First-principles data

At the HSE06 ΔSCF level, an As atom (bonded to 1 Ga at 2.41 Å, 1 Al at 2.56 Å and 1 In at 2.69 Å; 4.2 Å from the defect's centre; 0.6 Å into the In0.5Ga0.5As from the interface) at an As dangling bond (backed by one As, one Ga and one In) with S in place of the As (charge -2; 1.0 Å into the In0.5Ga0.5As from the interface) in a stack of Al2O3 on the As-terminated (001) face of In0.5Ga0.5As (remark: atoms' shifts narrowly missed their lab check; one small model of the interface; the alloy is an ordered stand-in; includes a wider rearrangement of the stack) shows an As 3d binding energy minus its average over interior sites of the In0.5Ga0.5As without the defect of -1.05 eV. According to r2SCAN ΔSCF, As on Ge's site next to S on Ge's site in diamond-cubic Ge (space group Fd-3m) (at the measured lattice, charge +1, atom: As with 3 Ge at 2.45 Å, part of the defect) (remark: such values missed their lab check; one k-point can split like atoms by about 0.3 eV) has an As 3d BE shift referenced to the arsenic-on-germanium defect with charge +1 of -0.92 eV, an initial-state contribution to the As 3d core-level shift relative to substitutional As on the Ge site in charge state +1 of -1.02 eV and an As 3d XPS shift due to final-state effects (referenced to arsenic substituting for germanium in the +1 charge state) of 0.10 eV.